| Formula | Case | Method | Remark | ⟨d$_{M}$–NH$_{3}$⟩ for 1-coordinate surface NH$_{3}$ [Å] | avg. NH$_{3}$ Bader charge (at the surface, bound to 1 cation) [e] | ⟨d$_{M}$–O⟩ for surface μ_2-O [Å] | Average Bader charge of surface O_2c [e] | ⟨d$_{M}$–O⟩ for surface μ_4-O [Å] | Average Bader charge of surface O_4c [e] |
|---|---|---|---|---|---|---|---|---|---|
| freestanding HfO$_{2}$ membrane with (100) faces and 6 cation layers, derived from the antipolar orthorhombic Pbca polymorph | indexed on a 10.0 × 5.2 × 5.0 Å cell, with 1 NH3 taken up on each face per 26 Å² cell | r2SCAN+rVV10 | not checked against measurements | 2.30 | 0.07 | 2.00 | -1.27 | 2.21 | -1.36 |